Calculated properties

- elementary step PH3* → PH2* + H* on the Al/Cu-terminated θ-CuAl2(101) surface: rev-vdW-DF2 P-H separation at the saddle point for the dissociating bond 1.81 angstrom, magnitude of the imaginary frequency at the transition state in the rigid-slab approximation 853 cm-1, transition-state net Bader charge of the adsorbate -0.44 e, ΔZPE‡ (forward) -0.12 eV